DFT results

crystal  system  functional  remark  result
the reaction Al(CH3CH(CH2)CH3)(CH3)* → Al(CH3)* + CH3CH(CH2)CH3* on Al-terminated Al3Ti(110)  -  RPBE//rev-vdW-DF2  no saddle, as the path falls straight to the products  ΔE_max of the proposed path vs. adsorbed reactant 0.12 eV
MoOCl4* → MoOCl3* + Cl* on Mo(110) precovered with 6.2 O/nm²  1.12 nm² cell  r2SCAN+rVV10//rev-vdW-DF2  the same calculation in rev-vdW-DF2 missed its lab check on clean surfaces' barriers; an adsorbed state may be short-lived; it may split as it lands; no saddle, as the path falls straight to the products  ΔE_max of the proposed path vs. adsorbed reactant 0.19 eV
AlH(CH3)Br* → AlH(CH3)* + Br* on the Al-terminated Al3Ta(110) surface  -  optB88-vdW//rev-vdW-DF2  the same calculation in rev-vdW-DF2 missed its lab check; no saddle was found on the path; the top lies below the separated reactants or products  ΔE_max of the proposed path vs. adsorbed reactant 0.31 eV; Ea,app along the proposed path (gas-phase reactant as reference) -1.71 eV
the reaction Mo(N(CH3)2)4* → Mo(N(CH3)2)3* + N(CH3)2* on Si-terminated Mo3Si(110)  -  r2SCAN+rVV10//rev-vdW-DF2  the same calculation in rev-vdW-DF2 missed its lab check; an adsorbed state has a lower form, perhaps behind a barrier; no saddle was found on the path  ΔE_max of the proposed path vs. adsorbed reactant 0.24 eV
the reaction Ir(cyclo[CCH2CH2CHCHCH2CH2CH])(Cp)* → Ir(Cp)* + cyclo[CCH2CH2CHCHCH2CH2CH]* on Ir(111)  -  optB88-vdW//rev-vdW-DF2  the same calculation in rev-vdW-DF2 missed its lab check; no saddle was found on the path  ΔE_max of the proposed path vs. adsorbed reactant 1.34 eV
CH3N(CH3)CHCH(CH3)O* → CH3N(CH2)CHCH(CH3)O* + H* on the Si-terminated NiSi2(111) surface  -  RPBE//rev-vdW-DF2  no saddle was found on the path  ΔE_max of the proposed path vs. adsorbed reactant 0.89 eV
loss of one ligand from Al(CH3CH(CH2)CH3)3* to form Al(CH3CH(CH2)CH3)2* and CH3CH(CH2)CH3* on aluminum/iridium-terminated IrAl(110)  -  RPBE//rev-vdW-DF2  no saddle, as the path falls straight to the products; the reactant is unbound in this method, so this means little; the top lies below the separated reactants or products  ΔE_max of the proposed path vs. adsorbed reactant -0.25 eV
SiHI(ads) → SiH(ads) + I(ads) on Si-terminated tetragonal WSi2(112)  -  RPBE//rev-vdW-DF2  no saddle was found on the path  ΔE_max of the proposed path vs. adsorbed reactant 0.10 eV
*Rh(CH2CHCH2) → *Rh + *CH2CHCH2 on Rh(211)  -  r2SCAN+rVV10//rev-vdW-DF2  the same calculation in rev-vdW-DF2 missed its lab check; no saddle was found on the path; the slab's lower magnetic state isn't used  ΔE_max of the proposed path vs. adsorbed reactant 0.08 eV
W–ring bond cleavage in adsorbed W(cyclo[CCHCHCHCH]) on W(110), giving W* and cyclo[CCHCHCHCH]*  -  optB88-vdW//rev-vdW-DF2  the same calculation in rev-vdW-DF2 missed its lab check; no saddle, and the path may rise further  ΔE_max of the proposed path vs. adsorbed reactant 0.44 eV
dissociation of adsorbed Ta(HBr)(NH2)Br3 to adsorbed Ta(NH2)Br3 and HBr on N-terminated ε-TaN(10-11)  -  optB88-vdW//rev-vdW-DF2  the same calculation in rev-vdW-DF2 missed its lab check; no saddle was found on the path  ΔE_max of the proposed path vs. adsorbed reactant 0.07 eV
elementary step *ScCl2 → *ScCl + *Cl over Sc/Si-terminated ScSi(010) (lattice parameters ordered c < a < b)  -  RPBE//rev-vdW-DF2  the program warned about an electronic state; no saddle was found on the path  ΔE_max of the proposed path vs. adsorbed reactant 0.93 eV
reaction Al(CH3)2Cl2* → Al(CH3)Cl2* + CH3* on Al-terminated γ-TiAl(110)  -  optB88-vdW//rev-vdW-DF2  the same calculation in rev-vdW-DF2 missed its lab check; no saddle was found on the path  ΔE_max of the proposed path vs. adsorbed reactant 0.64 eV
the reaction Al(CH3CH(CH2)CH3)2(CH2CHCH2)* → Al(CH3CH(CH2)CH3)2* + CH2CHCH2* on Al/Rh-terminated RhAl(110)  -  r2SCAN+rVV10//rev-vdW-DF2  the same calculation in rev-vdW-DF2 missed its lab check; a bond is so stretched that an adsorbate may be little more than its pieces; the barrier may be far too high, as the path may not begin at the reactant's lowest pose; the path may not begin at the reactant's pose; no saddle was found on the path  ΔE_max of the proposed path vs. adsorbed reactant 0.38 eV
the reaction SiClF2* → SiF2* + Cl* on Si-terminated C49-TiSi2(021) (axes a < c < b)  -  r2SCAN+rVV10//rev-vdW-DF2  the same calculation in rev-vdW-DF2 missed its lab check; no saddle was found on the path  ΔE_max of the proposed path vs. adsorbed reactant 0.51 eV
the reaction SiIOH* → OH* + SiI* on Si-terminated tetragonal MoSi2(112)  -  r2SCAN+rVV10//rev-vdW-DF2  the same calculation in rev-vdW-DF2 missed its lab check; no saddle, as the path falls straight to the products; further bonds break past the saddle  ΔE_max of the proposed path vs. adsorbed reactant 0.21 eV
decomposition of surface-bound O3 to surface-bound O2 and O on Ru(0001) already carrying 9.8 O adatoms per nm²  1.02 nm² cell  r2SCAN+rVV10//rev-vdW-DF2  the same calculation in rev-vdW-DF2 missed its lab check on clean surfaces' barriers; an adsorbed state may be short-lived; it may split as it lands; no saddle was found on the path  ΔE_max of the proposed path vs. adsorbed reactant 0.00 eV
reaction Al(dmap)(CH3)* → Al(CH3)* + dmap* on Al/Ni-terminated NiAl(110)  dmap: 1-dimethylamino-2-propoxide  RPBE//rev-vdW-DF2  no saddle was found on the path  ΔE_max of the proposed path vs. adsorbed reactant 0.99 eV
Al(C2H5)3(a) → Al(C2H5)2(a) + C2H5(a), CoAl(110), Al/Co termination  -  optB88-vdW//rev-vdW-DF2  the same calculation in rev-vdW-DF2 missed its lab check; no saddle, as the path falls straight to the products; the top lies below the separated reactants or products  ΔE_max of the proposed path vs. adsorbed reactant -0.03 eV; Ea,app along the proposed path (gas-phase reactant as reference) -1.71 eV
reaction Rh(CH2CHCH2)* → Rh* + CH2CHCH2* on Si-terminated MnP-type RhSi(011) (axes b < a < c)  -  r2SCAN+rVV10//rev-vdW-DF2  the same calculation in rev-vdW-DF2 missed its lab check; no saddle was found on the path  ΔE_max of the proposed path vs. adsorbed reactant 1.14 eV
decomposition of chemisorbed or physisorbed Al(CH3)2Cl to surface-bound Al(CH3)2 and Cl on Al/Sc-terminated Al3Sc(111)  -  r2SCAN+rVV10//rev-vdW-DF2  the same calculation in rev-vdW-DF2 missed its lab check; no saddle, as the path falls straight to the products  ΔE_max of the proposed path vs. adsorbed reactant 0.10 eV; Ea,app along the proposed path (gas-phase reactant as reference) -1.40 eV
Al(CH3)2I* dissociation to Al(CH3)2* + I* at the (111) surface of copper  -  r2SCAN+rVV10//rev-vdW-DF2  the same calculation in rev-vdW-DF2 missed its lab check; no saddle was found on the path; the top lies below the separated reactants or products  ΔE_max of the proposed path vs. adsorbed reactant 0.07 eV; Ea,app along the proposed path (gas-phase reactant as reference) -1.97 eV
Al(CH3)3* dissociation to Al(CH3)2* and CH3* on the Al-terminated RuAl(100) surface at a precoverage of 22.3 Ru nm⁻²  1.07 nm² cell  r2SCAN+rVV10//rev-vdW-DF2  the same calculation in rev-vdW-DF2 missed its lab check on clean surfaces' barriers; the program warned about an electronic state; an adsorbed state may be short-lived; it may split as it lands; the layer is metastable; no saddle was found on the path  ΔE_max of the proposed path vs. adsorbed reactant 0.07 eV
I loss from SiClI2* to give SiClI* and I* on the Si-terminated (210) facet of TiSi (axis convention b < c < a)  -  optB88-vdW//rev-vdW-DF2  the same calculation in rev-vdW-DF2 missed its lab check; no saddle, as the path falls straight to the products; the top lies below the separated reactants or products  ΔE_max of the proposed path vs. adsorbed reactant -0.10 eV